Computed values

NaCuAl2Te4 (I-4, #82)
functional: a fit to the RPA's screening (on r²SCAN's bands)
screening wave vector: 1.12 Å⁻¹

MgCu2Ge (Pnma, #62)
functional: r2SCAN meta-GGA
volume per atom: 15.1 Å3/atom